Simulation summary

4H-SiC, Ge_Si–F_C center, 4H polytype, charge +1, on the C site with 4 Si at 1.89 Å and the Si site with 4 C at 1.89 to 1.90 Å, atom: Ge with 3 C at 1.95 to 2.05 Å, part of the defect; HSE06 ΔSCF on r2SCAN geometries (remark: such values missed their lab check); Ge 2p binding energy minus that of germanium substituting for silicon in charge state 0: -0.12 eV
Si0.5Ge0.5(100)-(2×1), with one Cl on each dimer atom, one impact of a neutral 5 eV H atom, incident along the normal, on a line that passes 0.53 Å from Cl 2.0 Å above the top and 1.22 Å from Ge at the top, slab at 0 K; r2SCAN molecular dynamics (remark: one trajectory, not a mean); H projectile depth at deepest penetration (from the topmost host atom, positive downward): -2.77 Å; shortest distance reached between the projectile and any chlorine atom: 0.98 Å; shortest distance reached between the projectile and any germanium atom: 3.10 Å; maximum recoil energy E_r,max of Si slab atoms: 0.01 eV; maximum recoil energy E_r,max of Ge slab atoms: 0.04 eV; maximum recoil energy E_r,max of Cl slab atoms: 0.12 eV
α-GaN, Mn_Ga–F_N center, total magnetic moment 4 μB for q = +2 and 5 μB for q = +1; HSE06 (remark: such values missed their lab check); lattice relaxation energy in charge state +2, starting from the relaxed structure of charge state +1: 0.69 eV; Huang–Rhys factor on the q = +2 potential energy surface, starting from the q = +1 structure: 15; effective phonon energy at charge +2, +2/+1 configuration coordinate: 42 meV; lattice relaxation energy in charge state +1, starting from the relaxed structure of charge state +2: 0.80 eV; Huang–Rhys factor on the q = +1 potential energy surface, starting from the q = +2 structure: 17; effective phonon energy at charge +1, +2/+1 configuration coordinate: 42 meV
amorphous form of In₂O₃, In atom (bonded to 5 O; 3.15 Å from the defect) at interstitial H (charge -1; as H on metal; nearest metals In at 2.1 Å, In at 2.2 Å, In at 2.4 Å, In at 2.5 Å and In at 3.2 Å); r2SCAN (remark: such values missed their lab check, which had only other elements; a learned potential made the glass; usually not the lowest form at this charge; includes a lasting rearrangement of the glass); ¹¹⁵In C_Q: 106 MHz; asymmetry η_Q of the quadrupole coupling tensor: 0.81
Ir(chd)* + O* → Ir* + cyclo[CH(O)CHCH₂CH₂CHCH]* on Ir(100), chd: 1,3-cyclohexadiene; harmonic transition-state theory on r2SCAN+rVV10//rev-vdW-DF2 (remark: the same calculation in rev-vdW-DF2 missed its lab check on barriers; the saddle is only one stage's, and another may be higher; DFT didn't follow the whole path); common logarithm of the rate constant of the forward reaction in s⁻¹ per site, at 200 °C and unit coverages: -11.8; common logarithm of the rate constant of the forward reaction in s⁻¹ per site, at 300 °C and unit coverages: -7.7; common logarithm of the rate constant of the forward reaction in s⁻¹ per site, at 400 °C and unit coverages: -4.8; 300 °C reverse rate constant per site at unit coverages, log10(k/s⁻¹): -3.2
thermal ALD of ruthenium on Ru(0001) with Ru₃(CO)₁₂ as the precursor and 1,3-cyclohexadiene as the co-reactant, doses: 10 Pa for 2 s then 100 Pa for 10 s, with 5 s purges, chd: 1,3-cyclohexadiene; a mean-field microkinetic model on r2SCAN+rVV10//rev-vdW-DF2 (worse than guessing on published processes) (remark: this model missed its lab check; the model has no sink for the precursor's carbon, so any that stays limits growth; unlimited, CVD-like growth from an endless supply of gas, with solid C favoured); net Ru GPC at 300 °C: 1200 atoms/nm²
alpha-quartz SiO2 (space group P3221), Al on Si's site next to Ga on Si's site, charge -1, spin 1/2, about C1 symmetry, nucleus: Si with 4 O at 1.58 to 1.62 Å, 3.4 Å from the atom with the most spin; DD-PBE0 on HSE06 geometries; Voronoi spin population of the atom: 0.000 electrons
ferroelectric orthorhombic HfO₂, Ti_Hf–Si_Hf center, most stable configuration of each charge state; HSE06 (remark: the spin is unsure; its two charges lie on unlike sites or axes; not checked against measurements); double acceptor level (-/2-) above E_v: 5.11 eV; pressure coefficient of the (-1/-2) transition level relative to the valence band maximum: 51 meV/GPa; rate of change with pressure of E_C − E_T for the (-1/-2) level: -42 meV/GPa